1. GaPd₆Sc₂ (R-3m): DFT (r2SCAN) Sc 3d partial density of states at the Fermi level per eV per Sc atom 0.46, Pd 4d partial density of states at the Fermi level per eV per Pd atom 0.12, Ga 4s partial density of states at the Fermi level per eV per Ga atom 0.060, Ga 4p partial density of states at the Fermi level per eV per Ga atom 0.24
2. YMgPd4 (F-43m): DFT (r2SCAN) mean Y Bader volume 15.4 Å^3, mean Mg Bader volume 7.3 Å^3, mean Pd Bader volume 20.9 Å^3
3. La2Rh5Ga4 (Fmmm): DFT (r2SCAN) energy width ΔE of the hyperbolic window 0.00 eV, mean imaginary dielectric constant ε₂ due to interband transitions at wavelengths of 800 to 2500 nm 47
4. 6H-TcBaO₃: r2SCAN shifted to the HSE06 gap ordinary-ray index of refraction at a wavelength of 589 nm 2.64, refractive index nc at 589 nm 2.85